## Bi3O (P63/mcm)
DFT-PBEsol results
enthalpy of formation: -0.26 eV atom⁻¹

## SrPtCuGe2 (I-4m2)
OFR2 results
mean density of states in a window of roughly ±0.2 eV centred on EF: 0.482 states/eV per atom